## bare W(110) slab, reaction Hf(NMe2)4 → C8H23HfN4* + H* (by C-H scission; Hf(NMe2)4 = tetrakis(dimethylamido)hafnium) at a full inhibitor layer of CF3COOH (bound by CF3COOH → C2OF3* + O* + ½ H2; 3.4 per nm²), less one molecule per cell,, cell footprint 1.48 nm²
r2SCAN+rVV10 results
transition-state C–H distance (reacting atoms): 1.46 Å
transition-state H–W distance (reacting atoms): 3.02 Å
transition-state C–W distance (reacting atoms): 3.11 Å

## bare Ru(0001), reaction Ti(NMe2)4 → C8H23N4Ti* + H* (by C-H scission; Ti(NMe2)4 = tetrakis(dimethylamido)titanium) at a full inhibitor layer of bis(dimethylamino)dimethylsilane (bound by SiMe2(NMe2)2 → SiC6H17N2* + ½ H2; 1.9 per nm²), 1.57 nm² cell
r2SCAN+rVV10 results
remark: the inhibitors move aside, over an unknown barrier
transition-state C–H distance (reacting atoms): 1.74 Å
transition-state H–Ru distance (reacting atoms): 2.13 Å
transition-state C–Ru distance (reacting atoms): 2.64 Å